Crystal & Space group & System & Method & Cell volume per atom [Å^3/atom] \\
\hline
In$_4$NAs$_3$ & P3m1 & under 6 GPa & MACE-MPA-0 (machine-learned potential) & 23.8 \\
Cu2GeS3 & Imm2 & - & HSEsol & 18.0 \\
MoSTe & R3m & - & r2SCAN+D3(BJ) & 21.1 \\
SrCaSb$_4$ & P-1 & +1% equibiaxial strain in (001) & r2SCAN+rVV10 & 30.7 \\
Sc$_2$SbBi & P6$_3$/mmc & under 1.5 GPa & LDA & 24.2 \\
CdGa4P4Se & R3m & -1% uniaxial strain along [0001] & r2SCAN+SOC & 21.5 \\
Y$_2$Ga$_2$AlN$_5$ & R3m & - & HSE06 & 13.8 \\
GeSi8C & R3m & - & GFN1-xTB (tight binding) & 20.0 \\